DFT results

Calculations on centrosymmetric orthorhombic (Pbcn) Hf0.5Zr0.5O2 with Ge dopants on 3.12% and Ce dopants on 3.12% of the metal sites (fully relaxed Hf15Zr15GeCeO64 supercell, one special quasi-random structure) with r2SCAN+rVV10 yield an average AIM (Bader) charge of Ge of 2.54 e, an average AIM (Bader) charge of Hf of 2.74 e, an average AIM (Bader) charge of Zr of 2.70 e, an average AIM (Bader) charge of Ce of 2.43 e and an average AIM (Bader) charge of O of -1.35 e.